DFT (r2SCAN) run on m-HfO2, Lu_{Hf}-Y_{Hf} associate, charge state 0 (remark: such values missed their lab check, which had only other elements) finished: initial-state Hf 4f BE shift vs. pristine bulk (one atom, 4.2 Å from defect center) = 0.23 eV, mean Hf 4f BE shift vs. defect-free bulk in the initial-state approximation (2 atoms 4.5 Å from the defect centre, lower-valued of 2 groups at this distance) = -0.01 eV, initial-state Hf 4f core-level shift (CLS, binding-energy scale) from pristine bulk for one atom in the shell 4.5 Å from the defect center, higher in value of the shell's 2 site classes = 0.19 eV